{"formula": "a single In adatom on Pd(111)", "xc": "RPBE", "remark": "the same calculation in r2SCAN+rVV10 missed its lab check on metal adatoms; the slab's magnetism may be an artefact", "adatom adsorption energy E_ads (gas-phase atom as zero, negative if bound) [eV]": -3.165}
{"formula": "gas-phase dissociative electron attachment e⁻ + SbMe2(NiPr2) → SbMe(NiPr2) + CH3⁻", "xc": "r2SCAN-D4//ωB97X-D3(BJ)", "remark": "not checked against measurements", "thermodynamic threshold (T = 0 K) [eV]": 2.33}
{"formula": "hydroxylated monoclinic ZrO₂(-111) surface (4.5 bridging OH/nm²)", "case": "F atom (bonded to B) of intact adsorbed BF3, at a coverage of 0.75/nm²", "xc": "r2SCAN ΔSCF on r2SCAN+rVV10 geometries", "remark": "its lab check passed, but had no case like this; a bond of the surface opens", "binding energy E_b of the fluorine 1s level with respect to the vacuum level of the surface without adsorbates (calibrated to one measured line) [eV]": 691.31}
{"formula": "amorphous In-Ga mixed oxide with a molar In-to-Ga ratio of 1:2", "case": "O atom (bonded to 3 Ga; 2.38 Å from the defect) at an O vacancy holding two H (charge +2; as one H on metal and a hydroxyl; the missing O was bonded to 3 Ga; nearest metals Ga at 1.8 Å, Ga at 2.3 Å, Ga at 2.7 Å, Ga at 3.0 Å and Ga at 3.0 Å)", "xc": "DFT (r2SCAN)", "remark": "such values missed their lab check; a learned potential made the glass", "¹⁷O C_Q [MHz]": 6.85, "quadrupolar asymmetry parameter η_Q": 0.22}
{"formula": "2H-aluminum nitride", "case": "nitrogen-site vacancy next to zinc replacing aluminum, charge +1, spin 1/2, about Cs symmetry, nucleus: Al with 4 N at 1.87 to 1.92 Å, 2.99 Å from the atom with the most spin, mean of 2 alike", "xc": "hybrid DFT (HSE06)", "spin density integrated over the atom's Voronoi cell [electrons]": 0.004, "s-orbital spin population in the atom's PAW sphere [electrons]": 0.001, "N_p↑ − N_p↓ in the atom's PAW sphere [electrons]": 0.001}
{"formula": "β-Si₃N₄(0001) (NH₂: 6.0 nm⁻², NH: 6.0 nm⁻²)", "case": "gain peak (mostly the bend of NH bonded to two Si) in the infrared difference spectrum (after less before, reacting groups only, field normal to the surface, 20 cm-1 line width) of the step N-H* + HfBr4 → N-HfBr3* + HBr, lateral cell size 1.5 nm²", "xc": "r2SCAN+rVV10", "remark": "such values missed their lab check in r2SCAN+rVV10; the product may have lower forms", "ν̃_harm [cm⁻¹]": 1159}
{"formula": "hydroxylated bixbyite In₂O₃(111) with 3.4×10¹⁴ cm⁻² bridging OH groups", "case": "reaction OH* + H2S → SH* + H2O (surface group's replacement), 1.78 nm² slab cell", "xc": "transition-state theory on ωB97M-V//r2SCAN+rVV10", "remark": "not checked against measurements; a barrierless path may exist; the product isn't quite the equation's; the saddle may be that of another motion", "log10 of the rate constant in s⁻¹ from an intermediate at 100 °C": 9.8, "log10 of the rate constant in s⁻¹ from an intermediate at 200 °C": 10.3, "log10 of the rate constant in s⁻¹ from an intermediate at 300 °C": 10.6, "log10 of the rate constant in s⁻¹ from an intermediate at 400 °C": 10.9}
{"formula": "GaAs(110) surface with each top-layer Ga capped by one OH and each top-layer As by one H", "case": "band of the O-H stretch of OH bonded to Ga (the lower in wavenumber of 2 such; one mode per cell) at the reacting site after the step O-H* + SiMe3(NMe2) → O-SiMe3* + HNMe2, lateral cell size 1.4 nm²", "xc": "DFT (PBEsol)", "remark": "not checked against measurements; the product may have lower forms", "integrated IR absorption intensity per cell, polarised along the surface normal [km/mol]": 4.5}
{"formula": "Ru(0001) slab with an ordered (2×2) overlayer of O adatoms in threefold hcp positions (¼ monolayer)", "case": "N atom (bonded to H, and to 3 Ru of the surface) of intact adsorbed NH, at a coverage of 0.99/nm²", "xc": "RPBE ΔSCF on r2SCAN+rVV10 geometries", "N 1s binding energy (referenced to the Fermi level, calibrated to one measured line) [eV]": 397.53}
{"formula": "N₂H₄(ads) on Rh(211) precovered with cyclopentadienyl (Cp) groups at 1.7 per nm²", "case": "simulation cell of 1.78 nm² in the surface plane", "xc": "r2SCAN+rVV10//rev-vdW-DF2", "remark": "the same calculation in rev-vdW-DF2 missed its lab check on clean surfaces; the search may have missed a lower arrangement of the layer; the slab's lower magnetic state isn't used; the clean surface's cell may differ in width", "change in adsorbate binding energy from the clean surface (positive = weakened, negative = strengthened) [eV]": 0.32}
{"formula": "amorphous Ga2O3", "case": "reaction Ga-O + HF → Ga-F + H-O of one molecule with one Ga-O bond, lowest found in a search over such bonds", "xc": "PBE0-D3(BJ) on r2SCAN+rVV10 geometries", "remark": "the same calculation in r2SCAN+rVV10 missed its lab check on reaction energies; a learned potential made the glass; the search is unsure in glasses with a metal; the attacked bond doesn't fully break", "energy of reaction from the separated gas molecule and glass, negative when energetically favored [eV]": -1.62}
{"formula": "dissociation of adsorbed SiH₄ into adsorbed SiH₃ and H on N(CH₃)₂-precovered Mo(110) (2.7 N(CH₃)₂ per nm²)", "case": "simulation cell of 1.12 nm² in the surface plane", "xc": "rev-vdW-DF2", "Si-H bond length in the transition state (breaking bond) [Å]": 1.89, "modulus of the imaginary harmonic frequency of the transition structure on a rigid slab [cm⁻¹]": 284, "Q_ads^TS (Bader, net) [e]": -0.78, "ZPVE correction to the forward barrier height [eV]": -0.03}
{"formula": "amorphous Ga-Zn mixed oxide with a molar Ga-to-Zn ratio of 2:1", "case": "O atom (bonded to 1 Ga and 2 Zn; 2.54 Å from the defect) at an O vacancy holding one H (charge -1; as H on metal; the missing O was bonded to 3 Ga; nearest metals Ga at 1.6 Å, Ga at 1.7 Å, Ga at 2.2 Å, Zn at 3.3 Å and Ga at 3.5 Å)", "xc": "HSE06 on r2SCAN geometries", "remark": "such values missed their lab check; a learned potential made the glass; metals trap two of the electrons", "¹⁷O C_Q [MHz]": 5.63}
{"formula": "amorphous In-Ga oxide (In:Ga = 2:1)", "case": "In atom (with a share of the trapped electrons; neighbours O at 2.05, 2.25 and 2.35 Å; H at 2.23 Å; nearest metal In at 2.91 Å; 1.71 Å from the defect) at an O vacancy with one H 2.6 Å away (charge -1; as H on metal; the missing O was bonded to 3 In and 1 Ga; the metals nearest to the vacant site are In at 1.7 Å, Ga at 2.2 Å, In at 2.2 Å, Ga at 2.5 Å and Ga at 3.5 Å)", "xc": "LAK on r2SCAN geometries", "remark": "such values missed their lab check, which had only other elements; a learned potential made the glass; metals trap two of the electrons, and in HSE06 such forms are almost never as stable as charge +1", "nuclear quadrupole interaction constant C_Q(¹¹⁵In) [MHz]": -446, "quadrupolar asymmetry parameter η_Q": 0.74}
{"formula": "excess Mo atom in non-crystalline Ge₂As₃Se₅", "case": "charge state q = +1, electron chemical potential at midgap, average over the cells' most stable sites", "xc": "HSE06 on r2SCAN geometries", "remark": "not checked against measurements; a learned potential made the glass; the guest binds to a flaw of the glass in some cells", "dissolution energy with respect to a free Mo atom [eV]": -4.56}
{"formula": "Ru_Si at the (114)[1-10] symmetric tilt grain boundary in C11b MoSi₂", "case": "solute at the most compressed Si site of the GB, 1 atom per 0.81 nm²", "xc": "DFT (r2SCAN)", "remark": "not checked against measurements; may not be fully relaxed", "segregation energy from substitutional solution in the MoSi₂ bulk (negative when the solute is bound) [eV]": -1.55}
{"formula": "decomposition of adsorbed MoO₂(HBr)(NH₂)Br to adsorbed MoO₂(NH₂)Br and HBr over the Mo/N-terminated (001) surface of β-Mo₂N", "xc": "RPBE//rev-vdW-DF2", "remark": "the program warned about an electronic state; no saddle was found on the path; the top lies below the separated reactants or products", "maximum energy along the proposed reaction path, relative to the adsorbed reactant [eV]": -0.03}
{"formula": "(111) face of bare aluminum", "case": "ordered monolayer of the sulfonic acid C10H5F17O3S (R-SO3H → RSO3* + ½ H2, R = 1H,1H,2H,2H-perfluorodecyl), packing density 2.9 molecules/nm², 1 per supercell", "xc": "rev-vdW-DF2", "remark": "not checked against measurements", "bare-substrate work function [eV]": 4.24}
{"formula": "polar orthorhombic (Pca21) Hf0.5Zr0.5O2 with Ta on 12.5% of the cation sites and N on 6.25% of the anion sites", "case": "stress-free, one quasi-random Hf14Zr14Ta4O60N4 cell, single domain, axis 1 the long one and 3 along the polarization as counted from fluorite", "xc": "DFT (r2SCAN)", "remark": "not checked against measurements", "second-order elastic constant C44 [GPa]": 91, "second-order elastic constant C55 [GPa]": 88, "second-order elastic constant C66 [GPa]": 128}
{"formula": "MgF₂(s)", "sg": "P42/mnm", "case": "etch reaction MgF2(s) + 2 CH3SH(g) → Mg(SCH3)2(g) + 2 HF(g)", "xc": "RPBE//r2SCAN+rVV10", "remark": "only r2SCAN+rVV10 has a lab check's verdict", "energy change of the overall reaction per etched atom [eV]": 4.40}
{"formula": "product complex for the gas-phase ligand-exchange reaction Ga(CH₃)₂F + Al(CH₃)₃ → Ga(CH₃)₃ + Al(CH₃)₂F", "case": "spin multiplicity 1", "xc": "PW6B95-D3(BJ)//ωB97X-D3(BJ)", "remark": "not checked against measurements", "enthalpy at 298 K with respect to the infinitely separated reactants [kJ/mol]": -145.5}
{"formula": "YF₃ (010) surface", "case": "reaction YBr3* → Y vacancy + YBr3(g) at a top Y atom (originally bonded to 8 F), lateral cell area of 1.66 nm²", "xc": "ωB97M-V//r2SCAN+rVV10", "remark": "not checked against measurements", "ΔE_des of the etch product [eV]": 6.54}
{"formula": "the aqueous cleavage of the In-As bond of In(OH)2(H2O)-AsH2 (a cluster model of InAs) by HBr", "case": "3 further explicit waters, etchant at 1 mol/L, its parts already together, a path on which the metal first binds the new group", "xc": "ωB97M-V/SMD//B3LYP-D4", "remark": "this method missed its lab check; includes the metal's uptake of water; the metal may hold too few waters", "ΔE_elec of the product complex vs. separated reactants [kJ/mol]": -76.9}
{"formula": "m-Hf₀.₅Zr₀.₅O₂ (space group P21/c) with substitutional Y at 6.25% of cation sites and H at 3.12% of anion sites", "case": "unstressed, disorder represented by a single Hf₁₅Zr₁₅Y₂O₆₂H₂ quasirandom cell", "xc": "r2SCAN+rVV10", "remark": "not checked against measurements", "K_VRH [GPa]": 190, "polycrystalline shear modulus in the Hill approximation [GPa]": 94}